Calculated properties

When Ge(OH)F₂-OSiH₃ + H2O (aqueous Ge–O cleavage, SiGe oxide cluster model) (3 further explicit waters, in pure water, a second alternative to the lowest path found, associative path) is calculated with r2SCAN-D4/SMD//B3LYP-D4 (remark: this method missed its lab check; rough, as a constrained structure stands in for a saddle), the Gibbs energy of activation at 25 °C taken as the largest increase from the reactants or any preceding minimum is 40.8 kJ mol⁻¹.
When the reaction Ir(hfac)(CO)2* → Ir(CO)2* + hfac* on Ir(211) precovered with 7.7 CO per nm² (1.82 nm² cell, hfac: hexafluoroacetylacetonate) is calculated with RPBE//rev-vdW-DF2 (remark: it may split as it lands; only an estimate, as no saddle converged; the reactant is unbound in this method, so this means little), the transition-state energy relative to the adsorbed reactant is 0.56 eV.
When the Ni_B defect in cubic boron nitride (charge 0, spin 3/2, about Td symmetry, nucleus: N with 4 B at 1.55 to 1.57 Å, 3.97 Å from the atom with the most spin, mean of 12 alike) is calculated with HSE, the ¹⁴N isotropic hyperfine coupling constant is 1.34 MHz, the ¹⁴N anisotropic hyperfine constant b (A∥ = a + 2b) is 0.36 MHz, the CQ(¹⁴N) is -0.27 MHz, the ηQ is 0.16, the Voronoi spin population of the atom is 0.014 electrons and the s-projected spin magnetization within the atom's PAW sphere is 0.001 electrons.
We ran rev-vdW-DF2//r2SCAN+rVV10 on the reaction Ga* + 3 F* + CH3CN(g) → Ga vacancy + GaF3(CH3CN)(g) at a top Ga atom (originally bonded to 5 F) on 5-fold site on the GaF₃(011̄2) surface (cell area 2.01 nm²) (remark: not checked against measurements) and found that its overall reaction energy, normalised to the number of atoms removed is 2.64 eV.
We ran rev-vdW-DF2 on one Sb atom filling a single Sc vacancy in the top atomic layer of the Sc-terminated (010) facet of ScSi (lattice parameters c < a < b, Sb relaxed off-site) (remark: metastable, as the impurity lies lower away from the site) and found that its vertical position of Sb above the clean surface's outermost atoms is 1.21 Å, its off-site displacement of Sb is 1.75 Å, its d_min(Sb–Si) is 2.67 Å, its d_min(Sb–Sc) is 2.84 Å, its Bader charge on Sb is -0.31 e and its maximum host-atom displacement is 0.19 Å.
When Be interstitial migration in divanadium nitride [No. 162] is calculated with r²SCAN, the QB(Be, TS) from Bader charge analysis is 0.54 e, the m_Be at the TS is 0 μB, the relaxation volume at the saddle point is 7.7 Å3, the nearest beryllium-vanadium distance at the transition state is 1.92 Å and the nearest beryllium-nitrogen distance at the transition state is 2.48 Å.
When the reaction Sc(acac)3* → Sc(acac)2* + acac* on Al/Sc-terminated Al3Sc(111) precovered with 6.9 H per nm² (2.03 nm² cell, acac: acetylacetonate) is calculated with rev-vdW-DF2 (remark: this method missed its lab check on clean surfaces' barriers; the search may have missed a lower arrangement of the layer; DFT didn't follow the whole path), the transition-state energy relative to the adsorbed reactant is 1.16 eV, the transition-state energy relative to the gas-phase reactant is -1.06 eV and the TS energy shift, covered minus clean surface, gas-referenced is 1.31 eV.
We ran r²SCAN on an O atom (bonded to 2 Ga and 1 Zn; 2.99 Å from the defect) at an O vacancy holding one H (charge -1; as H on metal; the missing O was bonded to 1 In, 2 Ga and 1 Zn; nearest metals Ga at 1.7 Å, Zn at 2.1 Å, In at 2.3 Å, Ga at 2.6 Å and Ga at 3.4 Å) in amorphous In-Ga-Zn oxide (In:Ga:Zn = 1:4:1) (remark: such values missed their lab check; a learned potential made the glass; metals trap two of the electrons, and in HSE06 such forms are almost never as stable as charge +1; includes a lasting rearrangement of the glass; the sign means little, as η is near 1) and found that its ¹⁷O C_Q is -3.17 MHz and its asymmetry parameter η of the electric field gradient tensor is 0.93.
When the reaction Ni(tmeda)(CH3)Cl* → Ni(tmeda)Cl* + CH3* on Al-terminated NiAl(100) (tmeda: tetramethylethylenediamine) is calculated with harmonic transition-state theory on r2SCAN+rVV10//rev-vdW-DF2 (remark: the same calculation in rev-vdW-DF2 missed its lab check on barriers; a bond is so stretched that an adsorbate may be little more than its pieces; the saddle has no imaginary mode on a rigid slab), the log10(kf/s⁻¹) at 200 °C is 8.7, the log10(kf/s⁻¹) at 300 °C is 9.4 and the log10(kf/s⁻¹) at 400 °C is 9.8.
We ran rev-vdW-DF2 on SiHI2 adsorbed on Si-terminated IrSi(011) (axes b < a < c) precovered with 2.5 CH2CHCH2 per nm² (1.57 nm² cell) (remark: the layer rearranges into a higher form than its reference, and a lower one may exist) and found that its net Bader charge of the adsorbate is 0.35 e, its ΔΦ_ads is 0.18 eV and its top harmonic vibrational frequency of the adsorbed species is 1498 cm-1.
We ran HSE on H interstitial near the Si₂N₂O–Si(001) interface (Δz = 5.6 Å into Si from interface 1, 2 Si bonded in the +1 state, 1 Si in the -1 state) (remark: one site in one model; this method missed its lab check) and found that its A_iso(29Si) of the atom with the highest spin population, q = 0 is -122.6 MHz.
When the Pt_C defect in cubic diamond (carbon) (spin-polarized, total moment 3 μB at charge state -1 and 2 μB at charge state -2) is calculated with DD-r2SCAN, the mass-weighted atomic displacement between the relaxed -1 and -2 charge states is 1.46 amu^½ Å and the largest single-atom relaxation between charge states -1 and -2 is 0.10 Å.
When a nearest-neighbor Bi_Ge–P_Ge pair in germanium (spin-polarized, total moment 1 μB at charge state +1 and 0 μB at charge state 0) is calculated with HISS (remark: one charge is never the lowest (negative U); it has rearranged away from the named sites; this method missed its lab check), the charge-state transition level (+/0) referenced to the VBM is 0.41 eV and the charge-state transition level (+/0) under the CBM is 0.65 eV.
When an H atom (neighbours Ga at 1.61 Å (which has 3 O), Ga at 1.91 Å (4 O); nearest O at 2.31 and 2.47 Å) at an O vacancy with one H 4.1 Å away (charge 0; as H on metal; the missing O was bonded to 1 In and 2 Ga; the metals nearest to the vacant site are In at 1.7 Å, Ga at 2.3 Å, Zn at 2.3 Å, Zn at 3.8 Å and Ga at 3.8 Å) in low-density non-crystalline InGaZnO₄ (mass density 4.75 g/cm³) is calculated with r²SCAN (remark: a learned potential made the glass; this form is never the stable one in HSE06), the s-projected atomic spin population (PAW sphere) is 0.004 electrons.
We ran HSE on an As vacancy with added H near the interface of Al2O3 on cation-terminated In0.5Ga0.5As(001) (4.9 Å into the In0.5Ga0.5As from interface 1, the upper cation-terminated (001) face of In0.5Ga0.5As against Al2O3) (remark: one site in one model; not checked against measurements) and found that its binding energy with respect to atomic H (positive = exothermic binding), q = +2 → +2 is 3.17 eV.
We ran r²SCAN on the Cdᵢ defect in zirconium disilicide [No. 63] (remark: not checked against measurements; it pushes an atom of Si off its site) and found that its Cd defect formation energy (reference: elemental bulk Cd) is 3.81 eV.